Computed values

crystal; symmetry; system; method; E_form [eV]
CuIrLa2Mg4; Amm2; neutral interstitial O, 24-atom supercell, elemental reference states; PBEsol; -4.6
cesium hexachloroselenate (Cs2SeCl6); Fm-3m; neutral native Se interstitial, 36-atom supercell, elemental reference states; MACE-MPA-0 (machine-learned potential); 0.9
UPtAl; P-62m; neutral U-on-Pt antisite (next to 3 Al and 6 U), 27-atom cell, from the pure elements; PET-OMat-S (machine-learned potential); 1.9
Ru2SnZr; P4/mmm; neutral Zr antisite on the Ru site, 32-atom supercell, elemental reference states; MACE-MPA-0 (machine-learned potential); 1.3